Calculated properties

Crystal  Space group  Case  Method  Remark  Rigid ΔW_sep per Si atom (doped minus pure crystal) [eV]  Peak cohesive stress in unrelaxed cleavage, approximated by the stress at r2SCAN's peak-stress opening [GPa]  Estimated change in peak cohesive stress (σ_max − σ_max,pure)/σ_max,pure at the r2SCAN peak-traction opening [%]
cubic TiN (titanium mononitride)  Fm3̄m  cleavage along a (100) plane doped with Si at N sites, 2.79 Si/nm² (1 per 4 in-plane primitive cells), charge-neutral cell, cleaved between planes 2.12 Å apart, Ti and N in the outermost layer of both faces  PBEsol on rescaled r2SCAN geometries  not checked against measurements  -1.20  28.1  -16.3